TeSe₂ [C2/m], +2% axial strain in the [001] direction by r2SCAN+D3(BJ) -> longest Se–neighbour distance in the first coordination sphere 2.407 Å, average Poisson strain -1.323 %
Zn₂TeSe [Cm], ε_biax = +2.4% in the (001) plane, all other strains zero by DFT-PBEsol (remark: doubtful) -> longest Se–neighbour distance in the first coordination sphere 2.695 Å
Be3ZnSeTe3 [Pm], +2% biaxial strain in the (100) plane by hybrid DFT (HSE06) -> longest Se–neighbour distance in the first coordination sphere 2.485 Å, strain perpendicular to the (100) plane -0.899 %
Mg₂Zn₂S₃Se [Pm], +0.8% axial strain in the [010] direction by DFT (r2SCAN) -> longest Se–neighbour distance in the first coordination sphere 2.557 Å, average Poisson strain -0.252 %
alpha-Bi₂SeO₅ [Aem2] by r2SCAN+D3(BJ) -> longest Se–neighbour distance in the first coordination sphere 1.723 Å
Sn3GeSe4 [Pm], -1.5% uniaxial strain along [010] by r2SCAN+rVV10 -> longest Se–neighbour distance in the first coordination sphere 2.796 Å, average Poisson strain 0.678 %
InGa2Te2Se [Cm], -1.5% biaxial strain in the (001) plane by r2SCAN+D3(BJ) -> longest Se–neighbour distance in the first coordination sphere 2.653 Å, strain perpendicular to the (001) plane 1.635 %
NaSr₂AcTe₂Se₂ [P2/m], +3% axial strain in the [010] direction by DFT (r2SCAN) -> longest Se–neighbour distance in the first coordination sphere 3.367 Å, average Poisson strain -0.730 %
Sn2TaSe4Te2 [C2/m], +1% biaxial strain in the (001) plane by rVV10 -> longest Se–neighbour distance in the first coordination sphere 2.870 Å, strain perpendicular to the (001) plane -1.083 %
YHOSe [P2₁/m], (001)-plane biaxial strain: -4.5% by hybrid DFT (HSE06) -> longest Se–neighbour distance in the first coordination sphere 3.049 Å, strain perpendicular to the (001) plane 4.169 %
NaSr₂LaSe₄ [P2/m], (001)-plane biaxial strain: -0.5% by DFT (r2SCAN) -> longest Se–neighbour distance in the first coordination sphere 3.148 Å, strain perpendicular to the (001) plane 0.391 %
Hf₂Se₃Te [Cm], under an applied pressure of 2 GPa by r2SCAN+D3(BJ) -> longest Se–neighbour distance in the first coordination sphere 2.669 Å, ΔV/V -5.769 %
MgCu₂SiSeTe₃ [Cm], (001)-plane biaxial strain: +2.25% by hybrid DFT (HSE06) -> longest Se–neighbour distance in the first coordination sphere 2.653 Å, strain perpendicular to the (001) plane -2.825 %
N2SeS2O2 [C2/c], at 0.5 GPa by r2SCAN+D3(BJ) -> longest Se–neighbour distance in the first coordination sphere 1.813 Å, ΔV/V -3.546 %
Cu₂HgZrSe₂Te₂ [Fmm2], (100)-plane biaxial strain: +1% by DFT (r2SCAN) -> longest Se–neighbour distance in the first coordination sphere 2.760 Å, strain perpendicular to the (100) plane -1.062 %
Y₂H₂SeS₃ [Pm], -1.5% axial strain in the [010] direction by r2SCAN+D3(BJ) -> longest Se–neighbour distance in the first coordination sphere 2.875 Å, average Poisson strain 0.347 %
Se [C2/m], under an applied pressure of 1 GPa by r2SCAN+D3(BJ) -> longest Se–neighbour distance in the first coordination sphere 2.158 Å, ΔV/V -6.028 %
MgGa₂Se₃Te [P1], +1.5% axial strain in the [010] direction by DFT (r2SCAN) -> longest Se–neighbour distance in the first coordination sphere 2.605 Å, average Poisson strain -0.469 %
Sc2TeSe3 [P1] by DFT (r2SCAN) -> longest Se–neighbour distance in the first coordination sphere 2.790 Å
ZrSe₃ [P2₁/m], -1% axial strain in the [010] direction by r2SCAN+D3(BJ) -> longest Se–neighbour distance in the first coordination sphere 2.886 Å, average Poisson strain 0.233 %
Ca3SeC3 [Cmmm], +1% uniaxial strain along [010] by hybrid DFT (HSE06) -> longest Se–neighbour distance in the first coordination sphere 2.997 Å, average Poisson strain -0.121 %
Cs4Cu4Te3Se [Cm], -4.5% uniaxial strain along [100] by DFT (r2SCAN) -> longest Se–neighbour distance in the first coordination sphere 2.270 Å, average Poisson strain 1.402 %
alpha-GeSe, -0.5% axial strain in the [010] direction by r2SCAN+rVV10 -> longest Se–neighbour distance in the first coordination sphere 2.557 Å, average Poisson strain 0.255 %
Al₂Se₅ [C2/m], -1% axial strain in the [010] direction by r2SCAN+D3(BJ) -> longest Se–neighbour distance in the first coordination sphere 2.663 Å, average Poisson strain 0.255 %